formula  symmetry  case  theory  remark  result
α-quartz SiO2  P3221  Hf on Si's site next to N on O's site, charge +1, spin 1, about C1 symmetry, nucleus: Hf with 5 O at 1.88 to 2.86 Å and 1 N at 2.33 Å, part of the defect, 2.33 Å from the atom with the most spin  r2SCAN on HSE06 geometries  the isotropic part lacks core polarization  isotropic ¹⁷⁷Hf hyperfine coupling a -25.9 MHz; axial ¹⁷⁷Hf hyperfine coupling b (A∥ = a + 2b) -0.49 MHz
amorphous In-Ga oxide (In:Ga = 1:5)  -  Ga atom (neighbours O at 1.86, 1.88, 1.90, 1.97 and 2.00 Å; nearest metal Ga at 2.85 Å; 5.46 Å from the defect) at an O vacancy (charge +1; the missing O was bonded to 1 In and 2 Ga; nearest metals In at 2.1 Å, Ga at 2.2 Å, Ga at 2.4 Å, Ga at 2.8 Å and Ga at 2.8 Å)  HSE06 on r2SCAN geometries  not checked against measurements; a learned potential made the glass; this method's Ga and In couplings were 30 to 70% too small in two measured radicals; the isotropic part lacks core polarization; this form is never the stable one in HSE06  isotropic ⁶⁹Ga hyperfine coupling 43.6 MHz; principal ⁶⁹Ga hyperfine value (smallest in size) 41.2 MHz; principal ⁶⁹Ga hyperfine value (middle in size) 41.6 MHz; principal ⁶⁹Ga hyperfine value (largest in size) 47.9 MHz
zinc-blende InP  F-43m  P on In's site next to P on In's site, charge -1, spin 1/2, about C1 symmetry, nucleus: In with 4 P at 2.56 to 2.57 Å, 4.45 Å from the atom with the most spin  PBEsol on HSE06 geometries  this charge is never the stable one  net spin on the atom (in its Voronoi cell) 0.029 electrons
solution-phase reaction HF + Zn(OH)(TeH)(H₂O)₂ → ZnF(OH)(H₂O)₂ + TeH₂ (solvent: water)  -  1 molar in pure water, molecules treated as undissociated, explicit solvent omitted  PBE0-D3(BJ)/SMD//B3LYP-D4  checked against only a few measurements; the continuum hydrates HF too weakly  Gibbs energy of reaction at 25 °C 26.5 kJ/mol
amorphous In-Ga-Zn oxide (In:Ga:Zn = 3:1:1)  -  O atom (bonded to 2 In and 1 Ga; 3.28 Å from the defect) at an O vacancy with one H 4.0 Å away (charge -1; as H on metal; the missing O was bonded to 2 In and 2 Zn; the metals nearest to the vacant site are Ga at 1.6 Å, In at 1.6 Å, Zn at 2.1 Å, Ga at 3.2 Å and Zn at 3.4 Å)  r2SCAN meta-GGA  not checked against measurements; a learned potential made the glass; it may ionize in a larger cell; metals trap two of the electrons, and in HSE06 such forms are almost never as stable as charge +1; without the cell's charged background, about 0.2 eV higher per unit of positive charge; with the core hole its sign may differ  initial-state O 1s binding-energy shift (relative to its element's mean in the defect-free film) -0.23 eV; initial-state O 1s binding-energy shift (relative to the same atom without the defect) -0.20 eV
diffusion of the pair of substitutional Ti and a vacancy on Si sites along the Σ11 (113)[1-10] symmetric tilt grain boundary in fluorite CoSi2  -  -  RPBE  not checked against measurements; a lower path may exist  migration barrier (along [1-10]) 2.65 eV; migration barrier (along [33-2]) 2.88 eV; migration barrier in the easiest direction minus the bulk's 0.78 eV; migration barrier in the easiest direction minus the bulk's, plus the segregation energy -1.68 eV
the gas-phase protolysis MoCl4F + HF → MoCl3F2 + HCl  -  -  transition-state theory with Eckart tunneling on CCSD(T)//ωB97X-D3(BJ)  the same calculation in ωB97M-V missed its lab check on rates; its basis overbinds saddles with such heavy atoms, so the barrier is probably too low  log10 of the rate constant in cm³ molecule⁻¹ s⁻¹ (100 °C, high-pressure limit) -16.0; log10 of the rate constant in cm³ molecule⁻¹ s⁻¹ (200 °C, high-pressure limit) -15.4; log10 of the rate constant in cm³ molecule⁻¹ s⁻¹ (300 °C, high-pressure limit) -15.0; log10 of the rate constant in cm³ molecule⁻¹ s⁻¹ (400 °C, high-pressure limit) -14.6
unsupported orthorhombic SnO₂(110) film (α-PbO₂ type, Pbcn, 2 cation layers)  -  indexing cell: 4.7 × 5.7 × 5.2 Å, adsorbates: none  HSE06 on r2SCAN+rVV10 geometries  not checked against measurements  surface energy (mean of both faces) 1.30 J/m2; energy relative to the bulk rutile (P42/mnm) phase 849.5 meV per cation; energy of the crystal that it was cut from relative to the bulk rutile (P42/mnm) phase 59.1 meV per cation; magnitude of the difference between its faces' vacuum levels 0.00 eV
solid C12H36AsClN2Si4 (SMILES C[Si](C)(C)N([As](Cl)N([Si](C)(C)C)[Si](C)(C)C)[Si](C)(C)C)  -  molecular crystal, space group 61 (Pbca), unit cell of 8 formula units  rev-vdW-DF2  -  density 1.291 g/cm³; shortest lattice constant 13.045 Å; middle lattice constant 16.503 Å; longest lattice constant 20.612 Å
a-GaZnO (Ga:Zn = 1:5)  -  H atom (of a hydroxyl; nearest O at 0.994 and 1.67 Å; its O has Zn at 1.94 Å (which has 4 O), Zn at 2.01 Å (4 O), Zn at 2.10 Å (4 O)) at interstitial H (charge +1; as a hydroxyl; nearest metals Zn at 2.5 Å, Ga at 2.5 Å, Zn at 2.5 Å, Zn at 2.6 Å and Zn at 2.7 Å)  LAK on r2SCAN geometries  such values missed their lab check, which had only other elements; a learned potential made the glass  quadrupole coupling C_Q of ²H 0.204 MHz; field-gradient asymmetry η 0.07
a-InZnO (In:Zn = 1:2)  -  O atom (bonded to 2 In and 2 Zn; 3.85 Å from the defect) at interstitial H (charge -1; as H on metal; nearest metals Zn at 1.7 Å, Zn at 1.8 Å, In at 2.9 Å, Zn at 3.0 Å and Zn at 3.2 Å)  r2SCAN meta-GGA  such values missed their lab check; a learned potential made the glass; usually not the lowest form at this charge  quadrupole coupling C_Q of ¹⁷O 1.43 MHz; field-gradient asymmetry η 0.57
amorphous indium gallium zinc oxide with an atomic ratio of In:Ga:Zn = 2:1:3  -  O vacancy with one H 2.1 Å away (charge 0; as H on metal; the missing O was bonded to 2 In, 1 Ga and 1 Zn; the metals nearest to the vacant site are In at 1.7 Å, In at 1.8 Å, Ga at 2.5 Å, Zn at 2.6 Å and Zn at 3.2 Å)  HSE06 hybrid DFT  not checked against measurements; a learned potential made the glass  energy relative to the mean of the two neighbouring charge states (positive if this form is never stable) 0.93 eV
corundum (alumina)  -  Cu interstitial complexed with a Ga substitutional on Al, Q = +3, S = 1, ~C1  HSE06 hybrid DFT  -  net spin on all the Al atoms -0.01 electrons; net spin on all the Cu atoms 1.00 electrons; net spin on all the Ga atoms 0.00 electrons; net spin on all the O atoms 1.01 electrons
amorphous In-Ga-Zn oxide (In:Ga:Zn = 3:1:2)  -  Zn atom (bonded to 4 O; 2.51 Å from the defect) at interstitial H (charge +1; as a hydroxyl; nearest metals Zn at 2.5 Å, In at 2.5 Å, In at 2.8 Å, In at 2.9 Å and Ga at 2.9 Å)  LAK on r2SCAN geometries  such values missed their lab check; a learned potential made the glass  quadrupole coupling C_Q of ⁶⁷Zn 31.9 MHz
reaction Me-amd* → CH3NC(CH2)NCH3* + H* on Al/Cu-terminated θ-CuAl2(101)  -  Me-amd: N,N'-dimethylacetamidinate  RPBE//rev-vdW-DF2  -  activation barrier from the adsorbed reactant 1.70 eV
β-Si₃N₄(0001) with respective NH₂ and NH surface densities of 6.0 and 6.0 nm⁻²  -  reaction N-H* + N-ZnEt* → (N)2Zn* + C2H6 (later ligand exchange; following N-H* + ZnEt2 → N-ZnEt* + C2H6; the grafted Zn is bonded to one N and one NH2 of the surface), simulation box cross-sectional area: 1.50 nm2  r2SCAN+rVV10  may be largely strain  zero-point correction to the reaction energy (to the separated products) -0.03 eV
non-crystalline GeS₂  -  reaction S-S + HCl → S-Cl + H-S of one molecule with one S-S bond, at one 2.06 Å bond picked for a low transition state, with the attacked S bonded to 1 S and 1 Ge, and the leaving S to 2 S at an angle of 107° to the bond  PBE0-D3(BJ) on r2SCAN+rVV10 geometries  not checked against measurements; a learned potential made the glass  energy of the molecule beside the bond before it reacts (relative to the free gas and the empty glass) -0.18 eV
reaction of TiCl₄ with PH₃ to form Ti(PH₂)Cl₃ and HCl in the gas phase  -  -  PBE0-D3(BJ)//ωB97X-D3(BJ)  the same calculation in ωB97M-V missed its lab check on activation energies  activation enthalpy at 298 K (from separated reactants, singlet path) 131.5 kJ/mol
the reaction TiCpCl* → TiCl* + (Cp)* on Si/Ti-terminated C54-TiSi2(131) (axes a < b < c)  -  -  rev-vdW-DF2  this method puts whole depositions too far uphill  reaction energy (each species adsorbed separately) 0.82 eV
3C-silicon carbide  F4̄3m  vacancy on the Si sublattice complexed with a N substitutional on C, 3C polytype, charge -1, spin 1, about C3v symmetry, nucleus: Si with 4 C at 1.83 to 1.91 Å, 1.83 Å from the atom with the most spin, mean of 6 alike  r2SCAN on HSE06 geometries  -  net spin on the atom (in its Voronoi cell) 0.007 electrons
dimerized Si(100)-(2×1) with one terminal Si-Br bond per dimer atom  -  etch step (*Si)2SiBr2 + H2O(g) → (*Si)SiBr2(OH) + *SiH (H2O breaking the Si-Si back bond; once the site has reacted with 1 Br2), simulation box with 1.18 nm² in-plane area  HSE06-D3(BJ)//r2SCAN+rVV10  r2SCAN+rVV10 missed its lab check on barriers; includes the strain of a crowded layer; one ligand starts as a bridge to another atom; other bonds change too  activation barrier (from the adsorbed state) 0.61 eV; transition-state energy (relative to the separated reactants) 0.41 eV; reverse barrier 1.67 eV; overall barrier (largest rise from any state to a later one) 0.61 eV
the reaction Mo(NH2)Cl5* → MoCl5* + NH2* on Mo/N-terminated β-Mo2N(001)  -  -  r2SCAN+rVV10//rev-vdW-DF2  this method puts whole depositions too far uphill; may include the slab's own magnetism  reaction energy (each species adsorbed separately) -2.32 eV
hydroxylated monoclinic HfO₂(1̄11) surface carrying 2.3 terminal and 2.3 bridging OH per nm², modified by Br substitution of OH at 0.8 per nm²  -  recoil ejection of Hf from the surface, Hf pushed directly away from the surface along its normal, 6 Hf-O and 1 Hf-Br bonds holding it, 2.12 Å beneath the uppermost atom, 1.31 nm² cell at 0 K  r2SCAN meta-GGA  -  mean length of its Hf-O bonds to the surface (before the kick) 2.13 Å; length of its Hf-Br bond to the surface (before the kick) 3.39 Å; Bader charge of the kicked Hf (before the kick) 2.64 e; mean Bader charge of the Br bonded to it (before the kick) -0.72 e; mean Bader charge of the O bonded to it (before the kick) -1.31 e
zircon-type hafnium silicate  -  K substitutional on Hf, under the most favourable growth conditions for the dopant, Δμ_K = -2.91 eV and Δμ_Hf = -9.21 eV relative to the elemental phases  r2SCAN with HSE06 band edges  not checked against measurements  formation energy with Fermi level at valence band top (charge +1) 9.73 eV; formation energy with Fermi level at valence band top (charge -1) 11.18 eV; formation energy with Fermi level at valence band top (charge -3) 13.70 eV; formation energy with Fermi level in mid gap 2.83 eV